a-Al2O3 functionalized with OH at 7.2 groups/nm², C atom (bonded to 4 C) of intact adsorbed tBuCOOH, coverage 0.90 per nm² / HSE06 ΔSCF on r2SCAN+rVV10 geometries (remark: not checked against measurements; one small patch, and a learned potential made the glass; the surface is metastable, as it has a lower form) / core-level C 1s binding-energy shift (relative to C bonded to 4 C in gaseous tBuCOOH): 0.03 eV